{"formula": "orthorhombic ordered In0.2Al0.8As0.2P0.8", "sg": "#44", "xc": "PET-OMat-S (machine-learned potential)", "volume [Å3/atom]": 22.3}
{"formula": "cubic rubidium tetrathioarsenate", "sg": "#217", "xc": "WC", "directional harmonic mean hole mass ⟨1/m_h*⟩⁻¹ [m₀]": 1.899}
{"formula": "rhombohedral ordered SnCd0.25Hg0.75Se2", "sg": "#160", "xc": "PET-MAD-S 1.6+D3(BJ) (machine-learned potential)", "volume [Å3/atom]": 29.8}
{"formula": "tetragonal CdKFr2F6", "sg": "#87", "xc": "r2SCAN meta-GGA", "unit-cell parameter a [Å]": 6.626, "cell parameter along the c axis [Å]": 9.370}
{"formula": "tetragonal ZnAg2La5", "sg": "#140", "case": "neutral lanthanum-on-silver antisite defect, supercell size: 32 atoms", "xc": "MS1", "density of states within about 0.4 eV of the Fermi energy [states/eV per atom]": 1.066}
{"formula": "tetragonal ZnMoNb2", "sg": "#123", "case": "(110) surface plane, d_slab = 11.5 Å", "xc": "HSE06 hybrid DFT", "theoretical band gap [eV]": 0.00}
{"formula": "monoclinic InSbTe3", "sg": "#10", "xc": "r2SCAN+D3(BJ)", "In–neighbour distance averaged over the 6 closest atoms [Å]": 3.030, "Sb–neighbour distance averaged over the 6 closest atoms [Å]": 3.051}
{"formula": "monoclinic ZrLaBa2O6", "sg": "#12", "case": "neutral lanthanum-on-barium antisite defect, 30-atom supercell, referenced to the pure elements", "xc": "MS1", "remark": "doubtful: it includes the strain energy of another functional's geometry", "ΔE_f [eV]": -3.69}